Compound, Case, Functional, Remark, Result
bare Ru(0001) slab, "reaction Mo(NtBu)2(NMe2)2 → C12H29MoN4* + H* (by C-H scission; Mo(NtBu)2(NMe2)2 = bis(tert-butylimido)bis(dimethylamido)molybdenum), 1.57 nm² cell", rev-vdW-DF2//r²SCAN+rVV10, not checked against measurements, "reaction energy from the separated reactants to the adsorbed products, with the surface annealed -3.92 eV"
OH-terminated amorphous SiO2 (4.1 OH nm⁻²), "reaction O-H* + Ru(cymene)(chd) → O-Ru(chd)(cymene·H)* (Ru(cymene)(chd) = (1,3-cyclohexadiene)(p-cymene)ruthenium), 1.45 nm² cell", ωB97M-V//r²SCAN+rVV10, not checked against measurements; one patch of a glass that a learned potential made; the reference surface relaxed to a lower form; the slab has a lower form, "reaction energy from the separated reactants to the adsorbed products, with the surface annealed -0.93 eV"
the reaction CH3O* → HCHO* + H* on Mo(111), -, optB88-vdW//rev-vdW-DF2, not checked against measurements, "reaction energy E_rxn, non-interacting separate adsorbates -0.09 eV"